Simulation summary

Ba7SrCa8La8Bi8O48 [F222]; r2SCANh; atomic volume 15 Å^3/atom
Ba3Ga3N5 [C2/c]; HSE06; calculated direct gap E$_g$^dir 2.59 eV; calculated band gap with SOC 2.55 eV